Relaxed structures from a DFT study of a Si vacancy near the interface of HfO2/SiO2 on Si0.5Ge0.5(001) strained to Si

They can include metastable forms and reference structures, such as a clean host or a free molecule. Learned potentials proposed many of the starting structures, and made any amorphous part.

A periodic cell (Ge40H4Hf33O130Si81, charge +1, net moment 1 μB), relaxed in r2SCAN:
288
Lattice="10.8885 0 0 0 10.8885 0 1.0953 -0.3708 38.3968" pbc="T T T"
O 2.84 2.772 0.025
Si 4.039 3.871 0.149
O 8.298 8.14 0.065
Si 9.458 9.275 0.122
Si 1.97 7.057 0.233
Si 4.036 9.453 0.225
Si 1.596 1.753 0.26
Si 7.218 6.964 0.336
Si 7.493 1.802 0.405
Si 9.137 3.619 0.414
Si 0.192 8.114 1.433
Si 2.832 0.117 1.498
Si 5.653 2.736 1.526
Ge 5.606 8.232 1.524
Si 8.483 0.049 1.573
Si 3.024 5.492 1.579
Ge 0.072 2.798 1.685
Si 8.342 5.411 1.669
Ge 1.506 9.553 2.849
Si 4.257 1.395 2.921
Si 9.774 6.797 2.947
Ge 7.017 9.609 2.937
Ge 6.965 4.062 3.021
Ge 1.552 4.199 2.981
Ge 4.313 6.854 3.01
Ge 9.749 1.324 3.114
Si 2.914 2.764 4.336
Si 8.378 8.177 4.306
Si 2.885 8.264 4.297
Si 5.587 0.025 4.354
Si 8.367 2.734 4.448
Si 0.182 5.49 4.434
Ge 5.668 5.46 4.423
Ge 0.249 -0.032 4.476
Ge 1.612 6.877 5.739
Si 4.237 9.537 5.737
Ge 1.616 1.418 5.835
Ge 6.971 1.356 5.779
Si 9.722 4.114 5.822
Ge 4.218 4.152 5.785
Ge 7.028 6.861 5.796
Ge 9.67 9.505 5.804
Si 5.298 7.903 7.097
Si 2.957 -0.01 7.213
Si 8.273 -0.048 7.211
Si 0.242 2.819 7.222
Ge 5.611 2.774 7.205
Si 8.351 5.465 7.218
Si 3.259 5.865 7.159
Ge 0.211 8.165 7.232
Ge 1.76 4.32 8.516
Ge 6.829 9.357 8.529
Ge 4.268 1.387 8.626
Si 9.691 1.368 8.555
Ge 9.694 6.812 8.639
Ge 6.855 4.253 8.653
Ge 1.7 9.425 8.653
Si 11.036 -0.051 9.965
Ge 5.656 -0.018 10.038
Si 8.298 2.737 9.982
Si 2.969 2.865 10
Si 3.17 7.921 10.027
Si 8.304 8.179 10.037
Ge 11.132 5.463 10.054
Si 5.352 5.667 10.061
Ge 1.55 1.393 11.201
Ge 9.642 4.083 11.378
Ge 6.939 6.802 11.42
Ge 4.298 9.48 11.433
Si 9.663 9.542 11.427
Ge 7.025 1.375 11.487
Si 4.296 4.139 11.498
Ge 1.61 6.859 11.469
Si 2.898 0.091 12.645
Ge 11.05 2.643 12.71
Si 8.302 5.45 12.833
Si 11.038 8.199 12.808
Si 8.334 -0.049 12.927
Si 5.626 2.737 12.89
Si 2.948 5.493 12.888
Ge 5.694 8.198 12.972
Ge 1.597 9.615 14.04
Ge 1.525 4.063 14.058
Si 4.231 1.309 14.152
Si 9.684 6.822 14.168
Ge 9.748 1.295 14.254
Ge 6.965 4.107 14.325
Ge 4.204 6.886 14.395
Ge 7.042 9.547 14.527
Si 2.628 2.499 15.399
Si 10.879 5.225 15.381
Si 0.534 0.186 15.541
Si 8.697 2.97 15.521
Si 3.252 8.796 15.542
Si 5.042 10.456 15.537
Si 5.837 5.769 15.673
Si 8.264 7.828 15.794
O 1.565 1.383 15.944
O 9.793 4.115 15.97
O 7.057 6.773 16.076
H 0.747 5.883 16.465
O 3.106 3.289 16.731
O 8.176 2.186 16.846
H 5.259 0.065 16.926
O 11.189 10.256 16.937
O 2.481 8.685 17.006
O 5.125 5.413 17.083
O 8.956 8.047 17.264
Si 1.285 9.363 17.898
O 6.505 3.558 18.224
Si 2.619 3.355 18.283
O 10.056 5.884 18.33
Si 7.878 2.709 18.356
O 1.095 3.96 18.373
Si 5.333 4.641 18.483
Si 9.812 7.472 18.537
O 11.247 8.22 18.56
O 9.261 3.443 18.821
O 2.7 1.869 18.884
O 3.846 4.186 18.971
Si 10.537 4.466 18.983
O 1.975 10.247 19.055
O 7.456 1.494 19.302
O 5.962 5.571 19.642
Si 2.094 0.757 19.875
O 9.021 7.728 19.952
O 0.598 1.291 20.232
O 6.696 10.062 20.314
O 10.773 4.71 20.548
Si 7.559 0.536 20.591
O 9.16 0.262 20.75
O 2.969 0.583 21.212
Si 6.423 5.183 21.152
Si 10.413 1.035 21.39
O 7.87 4.523 21.395
Si 9.23 7.989 21.55
Hf 6.031 8.799 21.657
O 5.323 4.146 21.777
O 6.425 6.659 21.846
O 10.412 8.945 21.886
O 7.113 1.201 21.983
O 3.293 5.75 21.992
O 10.055 2.416 22.235
Hf 9.754 4.463 22.164
O 4.178 8.226 22.2
O 9.355 6.577 22.399
O 7.899 8.575 22.385
O 2.887 3.137 22.503
Si 3.925 4.359 22.529
O 1.582 7.686 22.477
O 11.057 0.272 22.668
Si 3.048 7.179 22.696
O 5.417 10.28 22.91
Hf 3.185 1.031 23.131
Hf 0.723 9.225 23.445
O 11.328 4.813 23.472
O 2.611 9.949 23.615
Hf 7.621 6.641 23.668
Hf 6.611 0.847 23.874
O 4.939 1.961 23.919
O 1.618 1.806 24.061
O 6.506 5.012 24.146
O 3.874 4.599 24.184
Hf 10.464 1.533 24.294
O 8.439 1.98 24.338
O 8.896 4.863 24.275
O 3.382 7.206 24.372
O 5.915 7.621 24.362
Hf 1.878 3.823 24.502
Hf 4.467 9.193 24.458
O 11.497 7.822 24.984
Hf 10.466 6.027 25.065
O 8.771 7.453 25.117
O 10.667 10.593 25.062
O 6.25 10.145 25.224
Hf 7.536 3.606 25.339
Hf 5.074 5.925 25.31
O 3.746 0.336 25.38
O 11.031 3.073 25.585
O 1.416 5.476 25.796
O 6.614 1.669 25.881
Hf 4.577 2.201 26.054
O 2.748 3.005 26.227
O 5.622 4.012 26.256
Hf 2.189 7.314 26.336
O 3.748 8.77 26.358
O 6.735 6.27 26.646
O 3.795 6.023 26.835
O 9.824 5.99 26.938
O 8.634 9.766 26.851
Hf 6.849 -0.251 27.089
Hf 8.332 7.584 27.112
Hf 10.553 10.415 27.115
O 1.485 0.772 27.175
O 8.03 3.754 27.232
O 1.312 9.115 27.194
Hf 3.05 10.472 27.228
O 9.955 1.449 27.356
Hf 0.97 2.712 27.482
O 4.721 0.884 27.68
O 6.53 8.806 27.883
Hf 6.542 4.912 28.215
O 10.006 7.941 28.348
O 1.973 6.896 28.397
O 7.299 1.127 28.521
O 10.422 3.908 28.53
O 2.274 3.786 28.647
Hf 8.908 2.49 28.7
O 4.937 3.658 28.773
Hf 3.409 5.468 28.816
O 8.056 6.167 28.873
Hf 9.988 5.85 29.075
O 5.256 6.38 29.173
O 2.801 9.713 29.188
O 10.652 10.33 29.201
Hf 0.867 8.508 29.301
Hf 5.63 1.876 29.527
O 0.959 1.862 29.674
O 7.329 3.465 29.728
Hf 5.8 8.318 29.712
O 5.44 10.472 29.98
O 3.764 1.5 30.227
O 11.098 6.936 30.444
Hf 2.391 2.963 30.524
O 9.309 1.878 30.599
O 2.941 5.11 30.707
O 7.415 8.192 30.693
Hf 3.637 10.354 30.838
Hf 10.932 0.487 30.907
O 9.566 4.663 31.061
O 4.434 8.459 31.212
O 0.957 9.359 31.212
O 5.883 2.502 31.564
Hf 7.96 3.239 31.712
O 1.98 0.855 31.93
O 1.088 3.688 31.974
Si 10.609 4.501 32.275
Si 7.741 8.4 32.26
O 3.532 3.377 32.4
O 7.11 4.923 32.405
O 9.202 7.843 32.537
Hf 11.194 7.864 32.456
O 9.912 0.087 32.6
O 2.423 7.21 32.587
O 7.488 9.95 32.626
Si 4.864 2.599 32.837
Hf 2.543 5.182 32.776
O 11.263 5.809 32.948
O 7.837 1.706 32.958
O 3.251 9.835 33.022
O 6.531 7.588 33.082
Si 8.436 0.242 33.234
O 4.296 1.12 33.226
Si 2.785 0.472 33.312
O 4.756 5.939 33.268
Hf 4.09 7.949 33.271
O 9.794 3.577 33.376
Si 6.405 5.935 33.412
O 5.472 3.321 34.173
O 11.23 8.714 34.258
O 1.962 0.771 34.636
O 2.465 5.196 34.747
O 7.213 5.836 34.833
O 8.288 0.056 34.861
Si 10.013 3.428 35.03
O 3.452 7.618 35.143
O 11.538 2.877 35.387
O 8.822 2.504 35.583
O 9.677 4.907 35.578
O 9.29 7.461 35.582
Si 1.986 1.955 35.748
O 3.517 2.54 35.667
Si 5.143 2.798 35.693
Si 10.789 8.134 35.683
O 6.226 1.571 35.847
Si 8.524 6.047 35.776
Si 2.474 6.455 35.753
Si 7.838 1.236 35.861
O 11.858 6.985 36.072
O 10.836 9.22 36.935
O 5.473 3.799 36.951
O 1.887 1.264 37.219
O 2.902 5.888 37.227
O 7.922 5.948 37.291
O 8.174 0.762 37.366
H 5.72 9.637 37.377
H 10.745 3.658 37.491
O 4.01 7.958 38.231

A periodic cell (Ge40H4Hf33O130Si81, charge -1, net moment 1 μB), relaxed in r2SCAN:
288
Lattice="10.8885 0 0 0 10.8885 0 1.0953 -0.3708 38.3968" pbc="T T T"
O 8.301 8.118 0.039
Si 4.021 3.856 0.176
Si 9.452 9.265 0.154
Si 4.024 9.428 0.245
Si 1.586 1.732 0.28
Si 1.961 7.05 0.259
Si 7.47 1.802 0.444
Si 9.104 3.611 0.448
Si 7.2 6.966 0.358
Si 2.819 0.084 1.509
Si 0.193 8.104 1.454
Si 8.464 0.036 1.583
Si 5.631 2.745 1.555
Si 3.013 5.481 1.594
Ge 5.59 8.219 1.55
Ge 0.062 2.79 1.683
Si 8.294 5.407 1.689
Si 4.239 1.379 2.923
Si 9.747 6.784 2.947
Ge 1.524 9.516 2.907
Ge 1.538 4.185 2.995
Ge 7.007 9.597 2.959
Ge 9.735 1.318 3.121
Ge 6.915 4.086 3.079
Ge 4.305 6.832 3.051
Si 2.9 2.733 4.33
Si 8.375 8.163 4.314
Si 5.578 0.031 4.352
Si 8.343 2.734 4.443
Si 0.148 5.48 4.417
Si 2.906 8.219 4.379
Ge 5.624 5.474 4.526
Ge 0.236 10.844 4.479
Ge 1.595 1.403 5.841
Ge 6.963 1.36 5.788
Ge 4.177 4.081 5.827
Si 9.706 4.096 5.818
Ge 1.534 6.837 5.763
Ge 7.059 6.868 5.849
Ge 9.655 9.506 5.814
Si 4.268 9.568 5.774
Si 2.926 -0.022 7.223
Si 8.327 0.017 7.213
Ge 5.591 2.723 7.234
Si 11.054 2.747 7.228
Si 2.89 5.529 7.215
Si 8.393 5.458 7.242
Si 5.588 8.202 7.201
Ge 11.088 8.19 7.244
Si 9.718 1.331 8.585
Ge 6.947 4.149 8.628
Ge 1.543 4.154 8.609
Si 4.123 6.975 8.576
Ge 6.972 9.544 8.621
Ge 4.244 1.34 8.668
Ge 9.723 6.815 8.678
Ge 1.769 9.338 8.67
Si 8.325 2.688 10.018
Si 2.931 2.812 10.001
Si 5.485 5.567 10.003
Si 8.349 8.205 10.042
Si 11.091 10.776 9.962
Ge 0.319 5.587 10.137
Ge 5.51 10.763 10.119
Ge 1.544 1.351 11.242
Ge 3.975 9.205 11.328
Ge 9.661 4.124 11.376
Ge 6.936 6.838 11.402
Ge 1.864 7.159 11.368
Ge 6.961 1.328 11.486
Si 4.268 4.149 11.455
Si 9.7 9.534 11.455
Si 2.918 0.037 12.635
Ge 11.034 2.65 12.695
Si 8.295 5.481 12.804
Si 2.955 5.569 12.82
Si 11.089 8.183 12.804
Si 8.323 -0.054 12.914
Si 5.6 2.75 12.863
Ge 5.607 8.209 12.909
Ge 1.541 4.102 13.994
Si 4.216 1.306 14.131
Ge 1.585 9.633 14.074
Ge 9.729 1.298 14.246
Si 9.692 6.835 14.152
Ge 6.957 4.126 14.286
Ge 4.211 6.873 14.404
Ge 7.012 9.518 14.476
Si 10.879 5.227 15.337
Si 2.623 2.528 15.352
Si 0.531 0.222 15.541
Si 8.688 2.994 15.48
Si 3.256 8.799 15.536
Si 5.043 10.456 15.512
Si 5.856 5.773 15.654
Si 8.257 7.834 15.765
O 1.532 1.452 15.944
O 9.8 4.116 15.964
O 7.079 6.756 16.112
H 0.739 5.869 16.442
O 3.103 3.311 16.709
O 8.144 2.241 16.83
H 5.274 0.06 16.904
O 2.498 8.703 17.03
O 11.209 10.317 16.974
O 5.158 5.389 17.08
O 8.952 8.069 17.259
Si 1.296 9.384 17.891
Si 2.619 3.366 18.248
Si 7.884 2.719 18.344
O 6.494 3.543 18.336
O 10.057 5.906 18.348
O 1.096 3.968 18.381
Si 5.325 4.646 18.483
Si 9.813 7.5 18.512
O 11.245 8.249 18.568
O 9.261 3.455 18.835
O 2.7 1.883 18.874
O 3.833 4.196 18.97
Si 10.538 4.48 18.963
O 1.976 10.244 19.089
O 7.517 1.47 19.282
O 5.928 5.597 19.656
Si 2.096 0.772 19.857
O 9.03 7.748 19.956
O 0.601 1.312 20.237
O 6.708 10.069 20.321
O 10.769 4.713 20.545
Si 7.575 0.544 20.584
O 9.168 0.253 20.8
Si 6.408 5.19 21.147
O 2.969 0.618 21.21
Si 10.428 1.044 21.396
O 7.858 4.54 21.412
Si 9.228 7.994 21.547
Hf 6.033 8.797 21.639
O 5.316 4.15 21.79
O 6.408 6.659 21.862
O 10.393 8.956 21.93
O 7.105 1.22 21.971
O 3.29 5.765 22.003
Hf 9.753 4.473 22.145
O 4.18 8.24 22.23
O 10.059 2.422 22.25
O 9.355 6.583 22.406
O 7.888 8.568 22.386
O 2.869 3.157 22.516
Si 3.918 4.371 22.535
O 1.581 7.7 22.489
O 11.091 0.289 22.673
Si 3.045 7.191 22.708
O 5.436 10.275 22.906
Hf 3.169 1.045 23.12
O 11.319 4.822 23.48
Hf 0.723 9.24 23.457
O 2.618 9.963 23.621
Hf 7.615 6.638 23.664
Hf 6.607 0.858 23.857
O 4.929 1.961 23.912
O 1.617 1.821 24.08
O 3.869 4.606 24.193
O 6.499 5.012 24.159
Hf 10.463 1.547 24.292
O 8.435 1.986 24.342
O 8.888 4.873 24.288
O 3.376 7.212 24.384
O 5.913 7.62 24.382
Hf 1.872 3.836 24.509
Hf 4.473 9.198 24.453
O 11.492 7.835 24.995
Hf 10.458 6.039 25.066
O 8.76 7.46 25.121
O 10.66 10.606 25.066
O 6.249 10.157 25.222
Hf 7.533 3.612 25.346
Hf 5.071 5.931 25.321
O 3.744 0.344 25.394
O 11.024 3.082 25.595
O 1.408 5.488 25.802
O 6.606 1.679 25.876
Hf 4.569 2.204 26.05
O 2.745 3.017 26.236
O 5.617 4.017 26.27
Hf 2.186 7.324 26.343
O 3.744 8.78 26.361
O 6.729 6.279 26.66
O 3.788 6.031 26.843
O 9.818 6.002 26.942
O 8.63 9.775 26.856
Hf 6.847 -0.236 27.086
Hf 8.327 7.591 27.115
Hf 10.55 10.424 27.121
O 1.482 0.78 27.179
O 8.025 3.763 27.239
O 1.31 9.125 27.202
Hf 3.049 10.48 27.236
O 9.951 1.456 27.366
Hf 0.967 2.72 27.491
O 4.72 0.898 27.685
O 6.518 8.827 27.887
Hf 6.538 4.92 28.225
O 1.975 6.912 28.404
O 10.001 7.952 28.352
O 7.293 1.14 28.522
O 10.418 3.919 28.533
Hf 8.905 2.5 28.71
O 2.266 3.799 28.651
O 4.931 3.678 28.791
Hf 3.407 5.477 28.827
O 8.051 6.178 28.881
Hf 9.983 5.859 29.084
O 5.253 6.395 29.18
O 2.798 9.729 29.201
O 10.647 10.34 29.205
Hf 0.86 8.517 29.313
Hf 5.625 1.887 29.538
O 0.951 1.873 29.674
O 7.326 3.474 29.735
Hf 5.789 8.335 29.719
O 5.44 10.496 29.995
O 3.754 1.515 30.222
O 11.096 6.94 30.443
Hf 2.382 2.976 30.531
O 9.307 1.887 30.602
O 2.932 5.118 30.712
O 7.405 8.207 30.695
Hf 10.926 0.495 30.916
Hf 3.635 10.371 30.853
O 9.562 4.674 31.062
O 4.427 8.477 31.215
O 0.938 9.365 31.22
O 5.871 2.517 31.569
Hf 7.953 3.25 31.728
O 1.971 0.861 31.926
O 1.076 3.693 31.978
Si 10.598 4.507 32.283
Si 7.733 8.404 32.266
O 3.521 3.384 32.4
O 7.095 4.934 32.401
O 9.194 7.84 32.525
Hf 11.187 7.874 32.482
O 9.902 0.098 32.603
O 2.414 7.217 32.588
O 7.487 9.952 32.635
Si 4.853 2.607 32.847
Hf 2.534 5.188 32.794
O 7.823 1.704 32.944
O 11.256 5.816 32.95
O 3.233 9.841 33.024
O 6.521 7.593 33.081
Si 8.428 0.248 33.249
O 4.284 1.118 33.202
Si 2.769 0.48 33.318
O 4.744 5.948 33.265
Hf 4.075 7.955 33.292
O 9.774 3.584 33.374
Si 6.394 5.94 33.421
O 5.456 3.326 34.179
O 11.205 8.729 34.265
O 1.939 0.78 34.63
O 2.462 5.202 34.749
O 7.201 5.842 34.832
O 8.276 0.069 34.869
Si 9.995 3.434 35.045
O 3.435 7.615 35.141
O 11.52 2.879 35.377
O 3.497 2.543 35.639
O 8.79 2.514 35.562
O 9.66 4.92 35.566
O 9.271 7.469 35.564
Si 5.124 2.801 35.712
Si 10.768 8.143 35.702
O 6.203 1.566 35.828
Si 1.969 1.954 35.765
Si 8.506 6.058 35.795
Si 2.459 6.452 35.777
Si 7.816 1.244 35.883
O 11.836 6.977 36.038
O 10.832 9.214 36.947
O 5.456 3.795 36.958
O 1.88 1.25 37.215
O 2.876 5.884 37.237
O 7.901 5.959 37.293
O 8.151 0.786 37.379
H 5.725 9.608 37.397
H 10.657 3.646 37.5
O 4.005 7.936 38.203
O 3.93 2.371 38.387

A periodic cell (Ge40H4Hf33O130Si81, charge -3, net moment 1 μB), relaxed in r2SCAN:
288
Lattice="10.8885 0 0 0 10.8885 0 1.0953 -0.3708 38.3968" pbc="T T T"
O 8.305 8.133 0.039
Si 4.021 3.875 0.18
Si 9.453 9.283 0.154
Si 1.589 1.75 0.29
Si 1.962 7.072 0.262
Si 4.028 9.451 0.258
Si 7.199 6.986 0.364
Si 7.468 1.817 0.452
Si 9.104 3.626 0.461
Si 2.823 0.105 1.525
Si 0.195 8.123 1.459
Si 8.466 0.052 1.588
Si 5.631 2.765 1.564
Si 3.011 5.5 1.598
Ge 5.592 8.238 1.56
Ge 0.065 2.807 1.695
Si 8.293 5.425 1.698
Si 4.242 1.403 2.942
Ge 1.53 9.529 2.918
Ge 1.543 4.2 3.01
Si 9.751 6.8 2.957
Ge 7.011 9.615 2.971
Ge 9.742 1.328 3.132
Ge 6.916 4.105 3.093
Ge 4.305 6.847 3.059
Si 8.376 8.177 4.324
Si 5.58 0.047 4.367
Si 2.906 2.758 4.358
Si 0.156 5.497 4.432
Si 2.91 8.231 4.394
Ge 0.245 -0.033 4.492
Si 8.348 2.746 4.451
Ge 5.622 5.493 4.541
Ge 6.966 1.38 5.802
Si 9.712 4.104 5.829
Ge 1.541 6.852 5.788
Ge 9.661 9.513 5.822
Si 4.274 9.579 5.792
Ge 1.612 1.405 5.864
Ge 4.17 4.122 5.865
Ge 7.058 6.888 5.865
Si 8.341 0.03 7.215
Ge 5.587 2.741 7.245
Si 11.069 2.757 7.238
Si 8.39 5.465 7.247
Si 5.596 8.223 7.228
Si 2.925 -0.035 7.258
Si 2.904 5.584 7.276
Ge 11.081 8.198 7.262
Si 9.734 1.333 8.592
Ge 1.542 4.17 8.629
Ge 6.947 4.162 8.644
Ge 6.993 9.573 8.634
Ge 4.266 1.34 8.681
Ge 9.724 6.798 8.69
Si 4.12 7.067 8.664
Ge 1.782 9.292 8.713
Si 8.336 2.689 10.013
Si 2.941 2.813 10.002
Si 5.491 5.58 10.02
Si 8.355 8.201 10.045
Si 11.096 10.765 9.967
Ge 5.564 -0.083 10.157
Ge 11.174 5.558 10.18
Ge 1.572 1.325 11.239
Ge 1.844 7.172 11.249
Ge 4.04 9.15 11.182
Ge 9.653 4.087 11.383
Ge 6.952 6.834 11.424
Ge 7.001 1.36 11.492
Si 4.265 4.159 11.464
Si 9.713 9.515 11.466
Si 2.97 -0.034 12.575
Ge 11.06 2.628 12.697
Si 8.302 5.452 12.817
Si 2.913 5.594 12.777
Si 11.1 8.123 12.786
Si 8.339 -0.059 12.912
Si 5.607 2.753 12.867
Ge 5.621 8.251 12.895
Ge 1.566 4.089 13.995
Ge 1.613 9.595 14.037
Si 4.221 1.272 14.094
Ge 9.758 1.272 14.243
Si 9.695 6.812 14.159
Ge 6.96 4.113 14.311
Ge 4.217 6.871 14.362
Ge 7.043 9.511 14.484
Si 2.643 2.499 15.339
Si 10.891 5.201 15.333
Si 0.563 0.185 15.524
Si 8.707 2.964 15.478
Si 3.279 8.784 15.526
Si 5.061 10.446 15.498
Si 5.847 5.777 15.652
Si 8.267 7.814 15.766
O 1.554 1.421 15.931
O 9.816 4.088 15.966
O 7.059 6.77 16.123
H 0.755 5.841 16.438
O 3.133 3.258 16.709
O 8.18 2.194 16.829
H 5.271 0.067 16.888
O 2.536 8.696 17.033
O 11.245 10.287 16.963
O 5.14 5.405 17.082
O 8.979 8.027 17.257
Si 1.328 9.366 17.898
Si 2.649 3.314 18.248
Si 7.899 2.698 18.331
O 6.531 3.558 18.269
O 10.1 5.864 18.339
O 1.124 3.917 18.383
Si 5.342 4.633 18.467
Si 9.848 7.458 18.503
O 11.275 8.219 18.558
O 9.282 3.419 18.834
O 2.737 1.838 18.884
O 3.862 4.155 18.962
Si 10.566 4.438 18.965
O 1.991 10.22 19.112
O 7.473 1.473 19.278
O 5.946 5.561 19.657
Si 2.144 0.743 19.901
O 9.05 7.686 19.939
O 0.656 1.303 20.276
O 6.743 10.017 20.273
Si 7.614 0.49 20.536
O 10.791 4.679 20.544
O 9.221 0.225 20.658
O 3.008 0.599 21.25
Si 6.427 5.158 21.151
Si 10.425 1.015 21.373
O 7.879 4.517 21.418
Si 9.26 7.95 21.526
Hf 6.06 8.764 21.615
O 5.336 4.123 21.798
O 6.425 6.631 21.857
O 10.443 8.904 21.863
O 7.217 1.123 21.958
O 3.323 5.726 22.039
O 10.036 2.389 22.219
Hf 9.786 4.439 22.156
O 4.195 8.208 22.22
O 9.383 6.553 22.408
O 7.922 8.538 22.356
O 2.877 3.139 22.511
O 1.597 7.659 22.484
Si 3.945 4.328 22.564
O 10.986 0.232 22.679
Si 3.063 7.161 22.711
O 5.501 10.213 22.882
Hf 3.198 1.085 23.193
Hf 0.733 9.215 23.432
O 11.332 4.77 23.494
O 2.61 9.935 23.602
Hf 7.634 6.619 23.657
Hf 6.67 0.81 23.839
O 5.069 1.95 23.78
O 1.532 1.791 24.039
O 3.919 4.54 24.233
O 6.503 5.008 24.171
Hf 10.432 1.517 24.289
O 8.429 1.997 24.332
O 8.889 4.862 24.292
O 3.39 7.186 24.385
O 5.924 7.606 24.365
Hf 4.472 9.185 24.413
Hf 1.9 3.745 24.555
O 11.493 7.816 24.973
Hf 10.482 6.007 25.058
O 8.762 7.46 25.111
O 10.639 10.582 25.078
O 6.208 10.142 25.226
O 3.731 0.369 25.304
Hf 7.516 3.597 25.344
Hf 5.077 5.941 25.327
O 10.993 3.058 25.618
O 6.587 1.677 25.85
O 1.415 5.484 25.812
Hf 4.502 2.281 25.854
O 5.619 4.049 26.309
Hf 2.179 7.333 26.336
O 3.722 8.807 26.327
O 2.679 3.025 26.351
O 6.713 6.319 26.666
O 9.817 6.018 26.939
O 3.793 6.057 26.856
O 8.577 9.803 26.851
Hf 6.767 -0.192 27.073
Hf 8.31 7.626 27.091
Hf 10.511 10.408 27.119
O 1.439 0.777 27.18
O 8.012 3.782 27.235
O 1.287 9.129 27.187
Hf 3.047 10.533 27.178
O 9.913 1.444 27.389
Hf 0.933 2.722 27.511
O 4.696 0.909 27.635
O 6.482 8.852 27.886
Hf 6.511 4.943 28.214
O 9.99 7.997 28.319
O 1.956 6.928 28.403
O 7.251 1.164 28.527
O 10.374 3.93 28.549
Hf 8.865 2.512 28.695
O 2.189 3.861 28.701
O 4.879 3.746 28.834
Hf 3.396 5.495 28.832
O 8.041 6.201 28.872
Hf 9.967 5.883 29.053
O 5.242 6.43 29.187
O 2.787 9.749 29.156
O 10.631 10.352 29.219
Hf 0.861 8.54 29.288
Hf 5.563 1.915 29.483
O 0.935 1.888 29.69
O 7.289 3.5 29.723
Hf 5.768 8.368 29.705
O 5.394 10.519 29.988
O 3.712 1.533 30.211
O 11.063 6.979 30.433
Hf 2.363 3.009 30.537
O 9.279 1.904 30.599
O 2.934 5.164 30.735
O 7.388 8.25 30.687
Hf 3.584 10.384 30.826
Hf 10.905 0.518 30.907
O 9.533 4.688 31.079
O 4.394 8.498 31.21
O 0.973 9.389 31.21
O 5.844 2.528 31.554
Hf 7.921 3.265 31.7
O 1.952 0.886 31.939
O 1.059 3.725 31.983
Si 10.574 4.531 32.291
Si 7.718 8.438 32.254
O 3.504 3.407 32.409
O 7.079 4.95 32.404
O 9.182 7.884 32.518
Hf 11.177 7.903 32.458
O 9.883 0.11 32.601
O 2.395 7.243 32.597
O 7.461 9.981 32.643
Si 4.841 2.628 32.84
Hf 2.514 5.213 32.79
O 7.811 1.734 32.948
O 11.234 5.847 32.947
O 3.223 9.865 33.031
O 6.515 7.616 33.073
Si 8.412 0.276 33.246
O 4.271 1.147 33.22
Si 2.761 0.503 33.319
O 4.737 5.975 33.273
Hf 4.063 7.982 33.277
O 9.777 3.605 33.397
Si 6.386 5.965 33.417
O 5.447 3.346 34.177
O 11.196 8.747 34.257
O 1.934 0.801 34.638
O 2.455 5.228 34.752
O 7.199 5.868 34.829
O 8.27 0.097 34.87
Si 9.994 3.458 35.057
O 3.431 7.646 35.139
O 11.518 2.9 35.398
O 8.791 2.537 35.581
O 3.492 2.567 35.649
O 9.654 4.942 35.585
O 9.268 7.491 35.565
Si 5.119 2.825 35.709
Si 10.765 8.165 35.695
O 6.201 1.591 35.831
Si 1.967 1.972 35.773
Si 8.5 6.082 35.798
Si 2.459 6.482 35.773
Si 7.813 1.268 35.889
O 11.834 7.003 36.041
O 10.827 9.234 36.945
O 5.454 3.816 36.959
O 1.883 1.264 37.224
O 2.878 5.914 37.234
O 7.891 5.988 37.295
O 8.145 0.804 37.385
H 5.725 9.631 37.407
H 10.658 3.66 37.512
O 4.008 7.96 38.211
O 3.934 2.387 38.389
